Zn2SnGeN4 (Pc, #7) by GAM (remark: doubtful: it includes the strain energy of another functional's geometry) → alloy formation enthalpy from the Pna21 parent compounds ZnGeN2 and ZnSnN2 5.604 meV per atom